First-principles data

When wurtzite Al0.75Sc0.25N with Y on 16.7% of the cation sites ((0001) film at -2% biaxial strain, one quasi-random Al28Sc12Y8N48 cell) is calculated with r²SCAN (remark: not checked against measurements), the static dielectric tensor component ε<sub>11</sub> = ε<sub>22</sub> at constant strain (3 ∥ c) is 10.19 and the κ<sub>33</sub> (static, fixed strain) is 13.16.

When phosphorus incorporated on the oxygen sublattice (P<sub>O</sub>) in baddeleyite-type HfO<sub>2</sub> (on the O site with 3 Hf neighbours at a mean 2.08 Å, net spin 0 μB at charge +1 and 1 μB at charge 0) is calculated with HSE (remark: it has rearranged away from the named sites; a lower electronic state was found; one charge is never the lowest (negative U); the host also self-traps holes; such values missed their lab check), the emission bandwidth at 0 K for hole capture by a center of charge 0 is 0.45 eV.